DFT results

Task: estimate the LC-ωPBE result for CdHg3Ge2Te8 in C2 (remark: doubtful: it includes the strain energy of another functional's geometry).
Answer: energy of mixing ΔE_mix (reference states: Hg₂GeTe₄ and Cd₂GeTe₄, both in space group I4̄2m) 0.454 meV/atom